{"compound": "YRbS₂", "space_group": "R3m", "method": "HSE", "magnetic moment [μB/atom]": 0.0}
{"compound": "ScFeLiS₃", "space_group": "P6₃22", "method": "r²SCAN", "magnetic moment [μB/atom]": 0.0}
{"compound": "LiLaReO5", "space_group": "C2/c", "method": "r²SCAN", "magnetic moment [μB/atom]": 0.0}
{"compound": "TcMnSm₂O₆", "space_group": "P2₁/c", "method": "HSE", "remark": "4f moments left out", "magnetic moment [μB/atom]": 0.2}
{"compound": "HfNiSi", "space_group": "Pnma", "method": "r²SCAN", "magnetic moment [μB/atom]": 0.0}
{"compound": "NaB2F7", "space_group": "P21", "method": "r²SCAN", "magnetic moment [μB/atom]": 0.0}
{"compound": "Rh₂Mn₇", "space_group": "C2/m", "method": "r²SCAN", "magnetic moment [μB/atom]": 0.5}
{"compound": "OsO₂", "space_group": "P4₂/mnm", "method": "r²SCAN", "magnetic moment [μB/atom]": 0.0}
{"compound": "Mn₂LiGeO₆", "space_group": "P-1", "method": "r2SCAN+U", "magnetic moment [μB/atom]": 0.0}
{"compound": "SnBa₂PoO₆", "space_group": "I4/m", "method": "r2SCANh", "magnetic moment [μB/atom]": 0.0}
{"compound": "NiNa₂KO₂", "space_group": "I4/mmm", "method": "r²SCAN", "magnetic moment [μB/atom]": 0.0}
{"compound": "TaYKRbO₅", "space_group": "P4/nmm", "method": "r²SCAN", "magnetic moment [μB/atom]": 0.0}